DFT results

Task: estimate the SOGGA result for Ge_Ga (site 6 of 7) in rhombohedral AlGa7P2As6 in R3m, rhombohedral (1-in-21 replacement) (remark: doubtful: it includes the strain energy of another functional's geometry).
Answer: energy of substitution 1.38 eV

Task: estimate the BEEF-vdW result for L21 Mn2TiGe (remark: doubtful: it includes the strain energy of another functional's geometry).
Answer: enthalpy of formation -0.33 eV per atom

Q: What does PET-OMat-S (machine-learned potential) give for tetragonal GaAlNi12Ti2 in I4/mmm, tetragonal?
A: The enthalpy of formation is -0.44 eV per atom.

Q: What does r2SCAN give for the (101) surface of SrYSe2F in P4/nmm (7.8 Å film)?
A: The ionization potential (IP) is 4.23 eV.

Q: What does AM05 give for Zr_Sc (site 1 of 3) in tetragonal AlSc6N7 in I4/mmm, tetragonal (16.7% Zr doping)?
A: The calculated energy of the lowest unoccupied state relative to the highest occupied state is 0.000 eV.

Q: What does PBEsol give for Se substituting for At in a sheet of At (1 in 32)?
A: The total magnetization of the cell is 1 μB and the maximum spin magnetic moment on a single atom is 0.250 μB.

Q: What does HSE06 give for a neutral C vacancy in ZrTiCSe in P63mc (32-atom cell, from the pure elements) (remark: doubtful: it includes the strain energy of another functional's geometry)?
A: The E_f is 3.23 eV.

Task: estimate the r2SCAN result for the (110) surface of Rh8Cu in I4/mmm (16.9 Å film).
Answer: specific surface energy 2.53 J m-2

Task: estimate the EAM (force field) result for TiCo6Al5 in Cmmm.
Answer: minimum optical phonon frequency ω_min at the Γ point (imaginary modes negative) -39.73 cm⁻¹

Q: What does HSE06 give for N_Cu^× in tetragonal CuCa2N2 in I4/mmm, tetragonal (vs. pure elements, 25 atoms/cell) (remark: doubtful: it includes the strain energy of another functional's geometry)?
A: The E_f is -2.83 eV.

Q: What does HSE06 give for a (11-20)-oriented surface of rhombohedral TiNiLa2O6 in R-3, rhombohedral (thickness t = 11.1 Å) (remark: not the ground state)?
A: The conduction band minimum below the vacuum level is 2.43 eV.

Task: estimate the rev-vdW-DF2 result for a (110)-oriented surface of tetragonal MnTaTi2 in P4/mmm, tetragonal (thickness t = 8.4 Å) (remark: doubtful: it includes the strain energy of another functional's geometry).
Answer: specific surface energy 2.39 J m-2

Q: What does PET-OMat-S (machine-learned potential) give for cubic GaCoIrSc in F-43m, cubic?
A: The polycrystalline P-wave velocity is 5.018 km s⁻¹, the polycrystalline shear wave velocity is 2.599 km s⁻¹ and the elastic-constant Debye temperature TD is 355.3 K.

Q: What does SevenNet-0 (machine-learned potential) give for monoclinic Pd4WHf3Si4 in Pm, monoclinic?
A: The compression modulus is 183 GPa.

Q: What does r2SCAN+rVV10 give for the (010) surface of Cd4HgS4Se in Cm (8.3 Å film)?
A: The conduction band minimum below the vacuum level is 4.37 eV.

Q: What does PET-OMat-S (machine-learned potential) give for a (11-20)-oriented surface of rhombohedral CoAuO2 in R-3m, rhombohedral (thickness t = 10.0 Å)?
A: The specific surface energy is 1.02 J m-2.

Task: estimate the PBEsol result for a (100)-oriented surface of tetragonal Ga2Zn2Y in I4/mmm, tetragonal (thickness t = 10.1 Å).
Answer: work function Φ 4.19 eV

Task: estimate the PBEsol result for the (100) surface of SrGeV2O8 in C2/m (8.4 Å film).
Answer: conduction band minimum below the vacuum level 5.41 eV

Q: What does PET-OMat-S+D3(BJ) (machine-learned potential) give for Cl_S in hexagonal LiKS in P63/mmc, hexagonal (1-in-8 replacement)?
A: The energy of substitution is 0.13 eV.

Task: estimate the SCAN result for Pb_i^× in trigonal PbSrTeO6 in P312, trigonal (vs. pure elements, 27 atoms/cell) (remark: doubtful: it includes the strain energy of another functional's geometry).
Answer: E_f 0.29 eV

Q: What does PBEsol give for a (10-10)-oriented surface of hexagonal Fe3As in P63/mmc, hexagonal (thickness t = 4.3 Å)?
A: The density of states N(E) averaged over approximately EF ± 0.2 eV is 0.886 states/eV per atom, the spin polarisation in the vicinity of the Fermi level is -25.11 % and the maximum spin magnetic moment on a single atom is 2.545 μB.

Task: estimate the HSE06 result for v_P^× (site 3 of 5) in trigonal Al6In2P5As3 in P3m1, trigonal (48 atoms/cell) (remark: doubtful).
Answer: calculated widest gap in the density of states around EF 0.311 eV and total magnetization of the cell 1 μB

Q: What does AM05 give for a (110)-oriented surface of tetragonal Al2AuSc3 in P4/mmm, tetragonal (thickness t = 12.0 Å) (remark: doubtful: it includes the strain energy of another functional's geometry)?
A: The specific surface energy is 1.49 J m-2.

Q: What does r2SCAN give for a neutral Ba vacancy (next to 9 O) in Ba2CrO3F in P4/nmm (28-atom cell)?
A: The mean radial shift ⟨Δr⟩ of the defect's first neighbours (negative if inward) is 0.030 Å and the largest displacement magnitude among host-lattice atoms is 0.127 Å.

Q: What does LDA give for a (11-20)-oriented surface of trigonal SnAuPdSb in P3m1, trigonal (thickness t = 8.4 Å) (remark: doubtful: it includes the strain energy of another functional's geometry)?
A: The specific surface energy is 0.95 J m-2.

Q: What does TASK give for a sheet of In2Ga4Te3S3 (remark: doubtful)?
A: The conduction band minimum below the vacuum level is 3.53 eV.

Task: estimate the HSE12s result for a (10-10)-oriented surface of trigonal Au2Pd2Mo in P-3m1, trigonal (thickness t = 7.2 Å).
Answer: calculated bandgap energy 0.00 eV

Task: estimate the SG4 result for rhombohedral SnCdPb2Se4 in R3m, rhombohedral (remark: doubtful: the gap is so narrow that the bands may be inverted).
Answer: direction-averaged hole mass mh (harmonic mean) 0.209 m₀

Task: estimate the PBEsol result for monoclinic Ga6P2As3Sb in Cm, monoclinic.
Answer: enthalpy of formation -0.28 eV per atom

Q: What does vdW-DF-cx give for cubic Rh3Ru in Pm-3m, cubic?
A: The density of states N(E) averaged over approximately EF ± 0.4 eV is 1.260 states/eV per atom.

Q: What does GW (G0W0 from HSE06) give for Ga_Y^× (site 1 of 2) in monoclinic GaYO3 in C2/c, monoclinic (40 atoms/cell)?
A: The calculated widest gap in the density of states around EF is 5.427 eV and the calculated energy of the lowest unoccupied state relative to the highest occupied state is 5.427 eV.

Task: estimate the PBEsol result for Mg3CoF8 in C2/m.
Answer: maximum spin magnetic moment on a single atom 2.558 μB